Simulation summary

| Formula | Space group | Theory | Remark | E_form [eV per atom] |
|---|---|---|---|---|
| In4AlAs2Sb3 | No. 160 | PBEsol | - | -0.13 |
| Hf2ZrTiS8 | I-4 | SevenNet-l3i5 (machine-learned potential) | - | -1.26 |
| WCo3PtNi3 | No. 115 | TPSS | doubtful: it includes the strain energy of another functional's geometry | -0.03 |
| Ru2GeSi | No. 123 | PBE | - | -0.40 |
| Bi2Sb2Se3Te3 | No. 12 | LDA | - | -0.20 |
| SiGe3O8 | P3m1 | PBE | - | -1.72 |
| InB5As2Sb4 | No. 156 | PBEsol | - | 0.32 |
| Ge2Sb4Se3Te5 | R3m | rev-vdW-DF2 | - | -0.16 |
| BaCaAs | No. 139 | PBE | - | -0.75 |
| Na2BiNbO6 | No. 146 | PBEsol | - | -1.86 |
| InNbO4 (indium orthoniobate) | No. 50 | PBE | - | -2.14 |
| MnPtNi2 | No. 166 | vdW-DF | not the ground state | -0.04 |